DFT results

Compound	Symmetry	System	Theory	Cell volume per atom [Å³/atom]
LuHfTaB6	P-6m2	-	r²SCAN	10
Cu3 Li1 S2	R3m, #160	nonmagnetic calculation	r2SCAN+rVV10	14
tungsten(V) oxytrichloride (WOCl3)	P42nm, #102	-	GGA-PBE	28
Li1 Ni3 O8 Si2	R-3m, #166	-	r2SCAN+U	9